When the gas-phase dissociative electron attachment e⁻ + Si(NMe2)3(NEtMe) → Si(NMe2)3⁻ + NEtMe is calculated with PBE0-D3(BJ)//ωB97X-D3(BJ) (remark: not checked against measurements), the thermochemical threshold at 0 K is 3.08 eV.
When the gas-phase ion-pair formation e⁻ + MoCp2(OMe)2 → MoCp(OMe)2⁺ + Cp⁻ + e⁻ is calculated with r2SCAN-D4//ωB97X-D3(BJ) (remark: not checked against measurements), the thermochemical threshold at 0 K is 6.29 eV.
We ran B2GP-PLYP-D3(BJ)//ωB97X-D3(BJ) on the gas-phase dissociative electron attachment e⁻ + VCl3(NCO) → VCl3 + NCO⁻ (remark: not checked against measurements) and found that its thermochemical threshold at 0 K is 0.03 eV.
We ran B2GP-PLYP-D3(BJ)//ωB97X-D3(BJ) on the gas-phase ion-pair formation e⁻ + MoO2Cl(NEt2) → MoO2Cl⁻ + NEt2⁺ (rearranged) + e⁻ (remark: not checked against measurements; a ground state's spin is unsure) and found that its thermochemical threshold at 0 K is 6.73 eV.
We ran r2SCAN-D4//ωB97X-D3(BJ) on F-atom loss on electron ionization of gaseous SiF2 (products: SiF⁺ + F + 2 e⁻) (remark: not checked against measurements) and found that its thermochemical threshold at 0 K is 14.08 eV.
When the gas-phase ion-pair formation e⁻ + WFCl2 → WFCl⁺ + Cl⁻ + e⁻ is calculated with ωB97M-V//ωB97X-D3(BJ) (remark: not checked against measurements), the thermochemical threshold at 0 K is 8.97 eV.
We ran CCSD(T)//ωB97X-D3(BJ) on the gas-phase dissociative electron attachment e⁻ + Ru(CO)2(NH3) → Ru(CO)2⁻ + NH3 (remark: not checked against measurements) and found that its thermochemical threshold at 0 K is 0.16 eV.
When Cl⁺ fragment ion production via e⁻ + BClBr → BBr + Cl⁺ + 2e⁻ in the gas phase is calculated with r2SCAN-D4//ωB97X-D3(BJ) (remark: not checked against measurements), the thermochemical threshold at 0 K is 17.00 eV.
When dissociative ionization of gaseous ScCl3(C2H4) by electron impact to give ScCl3 + C2H4⁺ + 2 e⁻ is calculated with r2SCAN-D4//ωB97X-D3(BJ) (remark: not checked against measurements), the thermochemical threshold at 0 K is 11.01 eV.
We ran PBE0-D3(BJ)//ωB97X-D3(BJ) on the gas-phase dissociative electron attachment e⁻ + SnF4(CO) → SnF3(CO) + F⁻ (remark: not checked against measurements) and found that its thermochemical threshold at 0 K is 1.28 eV.
When the gas-phase dissociative electron attachment e⁻ + SnF2Cl → SnF2⁻ + Cl is calculated with B2GP-PLYP-D3(BJ)//ωB97X-D3(BJ) (remark: not checked against measurements), the thermochemical threshold at 0 K is 0.41 eV.
We ran B2GP-PLYP-D3(BJ)//ωB97X-D3(BJ) on the gas-phase dissociative ionization e⁻ + Cu(OtBu) → Cu + OtBu⁺ (rearranged) + 2 e⁻ (remark: not checked against measurements) and found that its thermochemical threshold at 0 K is 8.52 eV.
We ran B2GP-PLYP-D3(BJ)//ωB97X-D3(BJ) on the gas-phase dissociative electron attachment e⁻ + Ru(acac)(cod) → Ru(acac)⁻ + cod (acac: acetylacetonato, cod: 1,5-cyclooctadiene) (remark: not checked against measurements) and found that its thermochemical threshold at 0 K is 3.54 eV.
When the gas-phase ion-pair formation e⁻ + CoCp(CO)2 → CoCp(CO)⁻ + CO⁺ + e⁻ is calculated with B2GP-PLYP-D3(BJ)//ωB97X-D3(BJ) (remark: not checked against measurements; the double hybrid and the other functionals disagree), the thermochemical threshold at 0 K is 16.25 eV.
When Cl atom elimination from SiCl2(OH)2 upon gas-phase electron capture to leave the SiCl(OH)2⁻ anion is calculated with B2GP-PLYP-D3(BJ)//ωB97X-D3(BJ) (remark: not checked against measurements), the thermochemical threshold at 0 K is 2.89 eV.
We ran ωB97M-V//ωB97X-D3(BJ) on the gas-phase ion-pair formation e⁻ + BH2(NHtBu) → BH(NHtBu)⁺ + H⁻ + e⁻ (remark: not checked against measurements) and found that its thermochemical threshold at 0 K is 9.85 eV.